DFT results

boron nitride, 2D form, +1.5% biaxial strain in its plane | DFT-PBE | calculated minimum vertical band gap 4.551 eV
PtCoMo2Si2 (R-3m) | DFT (LDA) | DOS near EF (about ±0.2 eV) 0.822 states/eV per atom
Ni2BaAs2 (C2/m) | revTPSS (remark: doubtful: it includes the strain energy of another functional's geometry) | E_f -0.65 eV atom⁻¹
Sr2OCl2 (Cmmm) | DFT-r2SCAN | electron band mass 0.62 m_0
stannic oxide (C222_1), on the lattice of TiO2 | DFT-PBE | frequency of the lowest Γ-point optical mode (negative values denote imaginary frequencies) -67.62 cm⁻¹
VCd2AsO7 (C2/m) | PET-OMat-S (machine-learned potential) | average volume per atom 14.7 A^3/atom
scandium aluminate (Pm-3m) | DFT-r2SCAN | directionally averaged hole effective mass (harmonic mean) 0.658 m_0 | energy relative to the R-3c phase 330.3 meV/atom
Nb5TaN6 (Pmm2) | DFT-PBEsol | calculated energy band gap 0.00 eV
CuAu-type copper indium diselenide, +1% biaxial strain in the (001) plane | WC | frequency of the lowest Γ-point optical mode (negative values denote imaginary frequencies) 49.64 cm⁻¹
TaErC2 (R-3m) | DFT-PBEsol | total magnetic moment per atom 0.70 μB/atom
Hf2TeSeS2, 2D form, +1.5% biaxial strain in its plane | DFT-r2SCAN | average nearest-neighbor distance 2.624 Å | thickness between the outermost atoms 3.713 Å | smallest first-neighbour distance of selenium 2.665 Å | maximum first-shell bond length around selenium 2.696 Å
zinc germanium arsenide (R3m) | PBE+D3(BJ) | DOS near EF (about ±0.2 eV) 0.161 states/eV per atom | ⟨vF⟩ 4.725 10⁵ m/s | energy relative to the I-42d phase 60.45 meV/atom